First-principles data

Q: What does r²SCAN on PBEsol geometries give for randomly placed Rh vacancies in Rh2Si (space group Pnma) (6.2 per 100 lattice sites, or 9% of the Rh sites) (remark: the perfect host distorts too)?
A: The N(E_F) is 0.60 states/(eV atom).

Q: What does r2SCAN give for C-for-Si substitution at the (110) twin interface in MnP-type NiSi (most stable site, one solute atom per 0.68 nm²)?
A: The minimum C-Ni distance from the solute is 1.87 Å, the minimum C-Si distance from the solute is 1.91 Å, the Bader partial charge of the C impurity atom is -1.61 e and the V_Voronoi of the C solute is 9.7 Å3.

Q: What does r2SCAN give for an O atom (bonded to 3 In and 1 Ga at 1.88 to 2.26 Å) in amorphous In-Ga oxide (In:Ga = 2:1) (defect-free, quenched sample 2) (remark: such values missed their lab check; a learned potential made the glass)?
A: The ¹⁷O quadrupolar coupling constant C_Q is -1.94 MHz and the quadrupolar asymmetry is 0.43.

Q: What does r2SCAN give for an In atom (neighbours O at 2.13, 2.19, 2.20 and 2.30 Å; H at 1.77 Å; nearest metal Ga at 2.92 Å; 1.77 Å from the defect) at an O vacancy holding one H (charge -1; as H on metal; the missing O was bonded to 2 In and 1 Zn; nearest metals In at 2.0 Å, Zn at 2.3 Å, In at 2.5 Å, Ga at 2.8 Å and Ga at 3.4 Å) in amorphous In-Ga-Zn-O (In:Ga:Zn = 3:2:1) (remark: such values missed their lab check, which had only other elements; a learned potential made the glass; it may ionize in a larger cell; metals trap two of the electrons, and in HSE06 such forms are almost never as stable as charge +1)?
A: The ¹¹⁵In C_Q is -317 MHz and the quadrupolar asymmetry is 0.15.

Task: estimate the PBE0-D3(BJ)//ωB97X-D3(BJ) result for the gas-phase dissociative electron attachment e⁻ + Ta(CH2Ph)Cl4 → Ta(CH2Ph)Cl3 + Cl⁻ (remark: not checked against measurements).
Answer: thermodynamic threshold energy at 0 K 0.23 eV

Q: What does HSE06 on r²SCAN geometries give for an O atom (bonded to 3 In and 1 Ga; 2.25 Å from the defect) at interstitial H (charge -1; as H on metal; nearest metals In at 1.7 Å, In at 2.1 Å, In at 3.1 Å, Ga at 3.2 Å and Ga at 3.4 Å) in amorphous In-Ga-Zn oxide (In:Ga:Zn = 4:1:1) (remark: such values missed their lab check; a learned potential made the glass; usually not the lowest form at this charge)?
A: The ¹⁷O quadrupolar coupling constant C_Q is 1.96 MHz.

Q: What does scalar-relativistic CCSD(T) give for a neutral P atom interacting with a neutral Nb atom in vacuum (lowest electronic state found, classical scattering by the repulsive part of the potential, by centre-of-mass energy) (remark: not checked against measurements; less sure, as one determinant describes the pair poorly)?
A: The momentum transfer cross-section σ_mt at a collision energy of 100 eV is 3.85 Å², the momentum transfer cross-section σ_mt at a collision energy of 300 eV is 2.32 Å², the momentum transfer cross-section σ_mt at a collision energy of 1000 eV is 1.13 Å² and the momentum transfer cross-section σ_mt at a collision energy of 3000 eV is 0.542 Å².

Task: estimate the HISS result for V_O near the a-La2O3/a-HfO2 interface (3.5 Å into the amorphous La2O3 from interface 2, at a site bonded to 4 La) (remark: one site in one model; shallow levels aren't counted; a nearby site is lower; a lower state of another sort isn't counted; includes a wider rearrangement of the stack; a lower structure may be missing).
Answer: stable charge state at the a-La2O3 VBM 2 e and stable charge q with the Fermi energy at the amorphous La2O3 conduction-band edge 0.00 e

Q: What does r²SCAN ΔSCF on r²SCAN+rVV10 geometries give for an O atom (in C2CoNO3; bonded to C; one of 2 alike) of reacted Co(CO)3(NO) (split into C2CoNO3 (on Co and Si) and CO (on Co)) on Si-terminated bare CoSi2(111) surface (outermost trilayer Si-Co-Si) (coverage 0.91 per nm²) (remark: its lab check passed, but had no case like this; other products may be lower)?
A: The O 1s core-electron binding energy (CEBE) from E_F on a scale anchored to one measured line is 532.68 eV.

Task: estimate the RPBE + transition-state theory with r²SCAN vibrations result for Ni5Al3 (space group Cmmm) (stoichiometric crystal, with the a axis shorter than b) (remark: the same calculation in r2SCAN missed its lab check on diffusion in compounds; a lower path may exist).
Answer: activation energy for net-transport (not tracer) diffusion of Al along the a axis at 300 °C 3.29 eV, log10 D_Al (cm²/s) at 100 °C, ∥ a, net transport, not tracer -44.8, log10 D_Al (cm²/s) at 300 °C, ∥ a, net transport, not tracer -29.3 and log10 D_Al (cm²/s) at 400 °C, ∥ a, net transport, not tracer -25.0

Task: estimate the PW6B95-D3(BJ)//ωB97X-D3(BJ) result for the abstraction reaction CoCl2 + H → CoCl + HCl in the gas phase (remark: the same calculation in ωB97M-V missed its lab check on transition metals' reaction enthalpies).
Answer: ΔH of reaction at 298 K -33.9 kJ/mol

Task: estimate the r²SCAN+rVV10 result for the reaction O-[C3H9Si]* + Hf(NMe2)4 → O-Hf(NMe2)3* + [C3H9Si]NMe2 (Hf(NMe2)4 = tetrakis(dimethylamido)hafnium) at a full inhibitor layer of (dimethylamino)trimethylsilane (bound by SiMe3(NMe2) + H* → SiC3H9* + C2H7N; 2.7 per nm²) on amorphous Al2O3 surface with an OH density of 7.2 nm⁻² (1.11 nm² cell) (remark: not checked against measurements; from a constrained structure, not a true saddle; one patch of a glass that a learned potential made; the slab has a lower form; the true top may be higher).
Answer: ΔE_TS (vs. separated reactants) 1.43 eV and barrier height measured from the adsorbed state 2.22 eV

Task: estimate the HSE06 result for the point defect B_{i} in zinc-blende SiGe (an ordered alloy, net spin 1 μB at charge 0 and 0 μB at charge -1, in a metastable form at charge 0) (remark: one charge is never the lowest (negative U)).
Answer: acceptor ionization energy (0/-1) 0.47 eV and E_CBM - E(0/-1) 0.62 eV

Task: estimate the PBEsol ΔSCF on r²SCAN+rVV10 geometries result for a C atom (in C4F6; bonded to 2 C and F) of reacted hexafluorobutadiene (turned into C5H3F6 (with CH3 from the slab, on Si)) on TMS-functionalized α-cristobalite SiO2(101) with 2.4 O-TMS and 2.4 OH per nm² (coverage 0.61 per nm²) (remark: its lab check passed, but had no case like this; one of several forms of this termination; other products may be lower).
Answer: C 1s core-level binding energy (CLBE, from the surface's pre-adsorption vacuum level, aligned to one measured peak) 292.30 eV

Task: estimate the binary-encounter-Bethe (BEB) theory on Hartree-Fock orbitals with an ωB97M-V threshold result for gaseous SnF3(OH) (name: trifluoro(hydroxo)tin) (remark: not checked against measurements).
Answer: 200 eV total electron ionisation (EI) cross-section 6.43 Å², 500 eV total electron ionisation (EI) cross-section 4.22 Å² and 1000 eV total electron ionisation (EI) cross-section 2.68 Å²

Task: estimate the rev-vdW-DF2 result for the splitting of surface-bound MoO2(NH3)Cl into surface-bound MoO2(NH3) and one chlorine adatom on the (001) face of beta-Mo2N terminated by molybdenum and nitrogen (remark: this method missed its lab check; the barrier may be too low, as DFT didn't follow the whole path).
Answer: transition-state energy relative to the adsorbed reactant 0.45 eV

Task: estimate the scalar-relativistic CCSD(T) result for an isolated pair of neutral Ne atoms (lowest electronic state found, relative to the separate atoms) (remark: the same calculation in r2SCAN missed its lab check on noble gases' repulsion below 80 eV).
Answer: E_int at R = 0.35 Å 733.8 eV, E_int at R = 0.4 Å 515.1 eV, E_int at R = 0.45 Å 368.9 eV, E_int at R = 0.5 Å 269.6 eV, E_int at R = 0.6 Å 153.3 eV and E_int at R = 0.7 Å 95.69 eV

Task: estimate the HSE06 on r²SCAN geometries result for an O atom (bonded to 1 In, 1 Ga and 1 Zn at 1.83 to 2.10 Å) in a-InGaZnO4 at a low density of 5.53 g/cm³ (defect-free, quenched sample 6) (remark: such values missed their lab check; a learned potential made the glass).
Answer: ¹⁷O quadrupolar coupling constant C_Q 5.39 MHz

Task: estimate the harmonic transition-state theory on optB88-vdW//rev-vdW-DF2 result for the reaction Ti(N(CH3)2)2Cl2* → Ti(N(CH3)2)2Cl* + Cl* on Al-terminated γ-TiAl(110) (remark: the same calculation in rev-vdW-DF2 missed its lab check on barriers).
Answer: log10 of the forward rate coefficient in s⁻¹ at 200 °C 7.4, log10 of the forward rate coefficient in s⁻¹ at 300 °C 8.5, log10 of the forward rate coefficient in s⁻¹ at 400 °C 9.2, log10(k_rev/s⁻¹) at 300 °C, per site at unit coverages 8.6 and log10 γ at 300 °C, γ = reaction probability per gas-surface collision 0.0

Q: What does B2GP-PLYP-D3(BJ)//ωB97X-D3(BJ) give for the gas-phase dissociative ionization e⁻ + MeN=CH2 → CH2NCH2 + H⁺ + 2 e⁻ (parent molecule: N-methylmethanimine) (remark: this method's mean absolute error is over its lab check's limit)?
A: The thermodynamic threshold energy at 0 K is 17.28 eV.

Task: estimate the r²SCAN+rVV10 result for the point defect Ge_{In} in zinc-blende InP (space group F-43m).
Answer: Q_Bader(Ge), q = +1 0.79 e

Task: estimate the r2SCAN result for the point defect Y_{Hf} in HfZrO4 (space group Cmmm).
Answer: no. of unpaired electrons for defect charge 0 1 and no. of unpaired electrons for defect charge -1 0.0

Q: What does PBEsol + harmonic transition-state theory on rescaled r²SCAN geometries and vibrations give for H migration by the interstitial mechanism in Mo2C (space group Pbcn) (no tunneling, in the slowest direction, along [100]) (remark: not checked against measurements)?
A: The log10 of the diffusion coefficient in m²/s at 100 °C is -21.7, the log10 of the diffusion coefficient in m²/s at 400 °C is -14.7, the log10 of the diffusion coefficient in m²/s at 800 °C is -11.5, the apparent activation energy of the diffusion coefficient at 400 °C is 1.15 eV and the log10 D_0 (D_0 in m²/s, T = 400 °C) is -6.1.

Q: What does optB88-vdW//rev-vdW-DF2 give for NH2* → NH* + H* on N-precovered, Si-terminated tetragonal MoSi2(112) (9.7 N/nm²) (1.24 nm² cell) (remark: the same calculation in rev-vdW-DF2 missed its lab check on clean surfaces' barriers; the layer has a lower arrangement that the search missed; the barrier may be too high, as the path starts above the reactants' lowest state; the surface itself rearranges; may include a further rebuilding of the surface; the barrier may be too low, as DFT didn't follow the whole path)?
A: The transition-state destabilization relative to the clean surface, both energies referenced to the gas (positive = less stable) is -0.29 eV.

Task: estimate the ωB97M(2)//PBE0-D3(BJ) result for the gas-phase reaction CH2C(NH2)NH2 → CH2CNH + NH3 (remark: not checked against measurements).
Answer: molar reaction enthalpy at 298 K 97.5 kJ/mol

Q: What does r²SCAN+rVV10 give for fcc Ir (space group Fm-3m)?
A: The relative change in optimized cell volume vs. vdW-DF2-B86R (rev-vdW-DF2) is -1.9 %.

Q: What does LAK on r²SCAN geometries give for an In atom (neighbours O at 2.10, 2.27, 2.35 and 2.48 Å; nearest metal Zn at 3.13 Å; 1.5 Å from the defect) with the most spin in its sphere at an O vacancy (charge +1; the missing O was bonded to 1 In, 1 Ga and 1 Zn; nearest metals In at 1.5 Å, Zn at 2.1 Å, Zn at 2.8 Å, Ga at 3.2 Å and Ga at 3.4 Å) in amorphous In-Ga-Zn oxide (In:Ga:Zn = 4:2:3) (remark: not checked against measurements; a learned potential made the glass; the isotropic part lacks core polarization; this form is never the stable one in HSE06)?
A: The isotropic ¹¹⁵In HFCC is 5639 MHz, the principal ¹¹⁵In hyperfine coupling constant of least magnitude is 5564 MHz, the ¹¹⁵In hyperfine coupling tensor principal component (intermediate in magnitude) is 5566 MHz and the principal ¹¹⁵In hyperfine coupling constant of greatest magnitude is 5787 MHz.

Q: What does HSE06 + Boltzmann transport with a constant mean free path give for Mg2Pb (space group Pnma) (r2SCAN structure, axes b < a < c) (remark: the same calculation in r2SCAN missed its lab check)?
A: The Hall carrier concentration n_H at 295 K (from the magnitude of the mean R_H) is 1.39 ×10²² cm⁻³ and the ratio of Hall mobility to mean free path (in nm) at 295 K is 1.59 cm²/(V s).

Q: What does ωB97M-V//ωB97X-D3(BJ) give for the gas-phase dissociation GeHMe2 → GeHMe + CH3 (remark: not checked against measurements)?
A: The dissociation energy at 0 K is 2.07 eV.

Task: estimate the optB88-vdW//r²SCAN+rVV10 result for the reaction HfCp2Cl2 → Hf(C5H5)2Cl* + Cl* (HfCp2Cl2 = dichlorobis(cyclopentadienyl)hafnium) on bare C54-TiSi2(001) slab (1.57 nm² cell) (remark: r2SCAN+rVV10 missed its lab check on barriers; the adsorbed molecule has a nearly broken bond; the slab has a lower form).
Answer: barrier height measured from the adsorbed state 0.49 eV

Task: estimate the HSE06 result for the point defect C_{O} in alpha-SnO (remark: this charge state isn't settled).
Answer: shortest C–Sn separation, defect charge 0 2.16 Å, displacement of C from the lattice site in charge state 0 0.03 Å, shortest C–Sn separation, defect charge -1 2.16 Å, displacement of C from the lattice site in charge state -1 0.02 Å, shortest C–Sn separation, defect charge -2 2.16 Å and displacement of C from the lattice site in charge state -2 0.02 Å

Q: What does r2SCAN give for the point defect Cu_{Y} in rhombohedral YOF (space group R-3m) (remark: this charge state isn't settled)?
A: The shortest Cu–O separation, defect charge +2 is 1.79 Å, the displacement of Cu from the lattice site in charge state +2 is 0.75 Å, the shortest Cu–O separation, defect charge 0 is 1.81 Å, the displacement of Cu from the lattice site in charge state 0 is 0.99 Å, the shortest Cu–O separation, defect charge -1 is 1.92 Å and the displacement of Cu from the lattice site in charge state -1 is 0.89 Å.